DFT results

| Crystal | Symmetry | System | Functional | Remark | Result |
|---|---|---|---|---|---|
| Sr<sub>5</sub>Al<sub>6</sub> | P-6m2, no. 187 | hafnium-for-strontium substitution (14-fold site), 1 in 20 | HSE06 hybrid DFT | - | density of states within about 0.4 eV of the Fermi energy 0.448 states/eV per atom |
| HfMoNi<sub>6</sub> | P-6m2, no. 187 | manganese-for-nickel substitution (site 1 of 2), 1 in 18 | vdW-DF-cx | - | density of states within about 0.4 eV of the Fermi energy 0.777 states/eV per atom |
| Hf6ZrN7 | C2/m | neutral Zr-on-Hf antisite (site 3 of 3), 42-atom cell | TM | - | density of states within about 0.4 eV of the Fermi energy 0.312 states/eV per atom |
| Sc<sub>2</sub>Co<sub>3</sub>Pt | R-3m, no. 166 | - | HSE06 hybrid DFT | - | density of states within about 0.4 eV of the Fermi energy 0.420 states/eV per atom; spin polarization near E<sub>F</sub> -27.34 %; largest local magnetic moment (spin contribution) 1.850 μB |
| Ti<sub>3</sub>C<sub>2</sub>O | C2/m, no. 12 | neutral missing titanium atom (site 1 of 2), 36-atom cell | DFT (PBEsol) | - | density of states within about 0.4 eV of the Fermi energy 0.292 states/eV per atom |
| Ti4In2CO | P-3m1 | - | AM05 | - | density of states within about 0.4 eV of the Fermi energy 0.561 states/eV per atom |
| FeSi | Pm-3m | Sn substituting for Si, 1 in 16 | DFT (PBEsol) | - | density of states within about 0.4 eV of the Fermi energy 0.531 states/eV per atom |
| Au3Sn2Bi2 | C2/m | As substituting for Bi, 25% As | r2SCAN meta-GGA | - | density of states within about 0.4 eV of the Fermi energy 0.400 states/eV per atom |
| Sc6As5Te | C2/m | - | HISS | - | density of states within about 0.4 eV of the Fermi energy 0.163 states/eV per atom |
| Pt<sub>3</sub>Ge<sub>2</sub> | Cmcm, no. 63 | rhenium-for-platinum substitution (10-fold site), 16.7% Re | r2SCAN meta-GGA | - | density of states within about 0.4 eV of the Fermi energy 0.454 states/eV per atom |
| Ti<sub>5</sub>Co | P6<sub>3</sub>/mmc, no. 194 | neutral missing titanium atom (12-fold site), 36-atom cell | DFT-LDA | doubtful: the average over energy may be far from the value at the Fermi level itself, and can even change the other way | density of states within about 0.4 eV of the Fermi energy 1.264 states/eV per atom |
| BaZn<sub>5</sub> | Cmcm, no. 63 | gold-for-zinc substitution (site 2 of 3), 1 in 20 | MS-PBEl | - | density of states within about 0.4 eV of the Fermi energy 0.404 states/eV per atom |